Si(100)-(2×1) surface with every surface dimer terminated by one H per atom, etch step (*Si)SiH3 + *Si-H → *Si-*Si + SiH4(g), where the two that stay were already bonded before the step (SiH4 leaving, with a neighbour's H; once the site has reacted with 2 H2), 1.18 nm^2 surface supercell
functional: transition-state theory on HSE06-D3(BJ)//r²SCAN+rVV10 with a ωB97M-V cluster correction
remark: r2SCAN+rVV10 missed its lab check on barriers; a lower path may exist
log10[k(25 °C)/s⁻¹] for crossing the barrier: -21.7
log10[k(250 °C)/s⁻¹] for crossing the barrier: -6.6
log10[k(600 °C)/s⁻¹] for crossing the barrier: 1.4

H-terminated Si(110) except at the reaction site, reaction F* + H* → HF(g) (recombinative desorption) at two bonded surface atoms (Ge-F and Ge-H), periodic surface cell, 1.25 nm²
functional: transition-state theory on HSE06-D3(BJ)//r²SCAN+rVV10 with a ωB97M-V cluster correction
remark: r2SCAN+rVV10 missed its lab check on barriers
lg(k/s⁻¹) at 400 °C: -3.6
lg(k/s⁻¹) at 600 °C: 0.3
lg(k/s⁻¹) at 800 °C: 2.7
lg(k/s⁻¹) at 1000 °C: 4.4

a-Si3N4 with 4.3 NH2/nm² and 4.3 NH/nm², etch step (*N)3Si(NH2) + HF(g) + H2O(g) → (*N)2SiF(NH2) + *NH + H2O(g) (HF breaking the Si-N back bond, with H2O as the proton's relay), Si site with initial Si-N bond lengths of 1.73, 1.73, 1.79 and 1.79 Å, cleavage of the 1.79 Å bond, 1.16 nm² surface cell
functional: transition-state theory on r²SCAN+rVV10
remark: this method missed its lab check on barriers; a higher saddle may lie on the way; a lower path may exist; its edge-sharing tetrahedra may be unusually reactive; one patch of a glass that a learned potential made; one site of one small amorphous model; the surface is metastable, as it has a lower form
decadic logarithm of the barrier-crossing rate constant in s⁻¹ from the adsorbed state at 25 °C: -8.2
decadic logarithm of the barrier-crossing rate constant in s⁻¹ from the adsorbed state at 250 °C: 1.0
decadic logarithm of the barrier-crossing rate constant in s⁻¹ from the adsorbed state at 600 °C: 6.0

GaN (10-10) surface, otherwise clean, reaction CH3* → CH2* + H* (decomposition of an adsorbed fragment; the group's H moves to a surface N atom that is three or more bonds from its site, and its C atom bonds to a surface Ga atom that is two bonds from its site) at two bonded surface atoms (Ga-CH3 and N-H), periodic surface cell, 1.32 nm²
functional: transition-state theory on RPBE//r²SCAN+rVV10
remark: r2SCAN+rVV10 missed its lab check on barriers
lg(k/s⁻¹) at 700 °C: 0.8
lg(k/s⁻¹) at 900 °C: 2.8
lg(k/s⁻¹) at 1100 °C: 4.2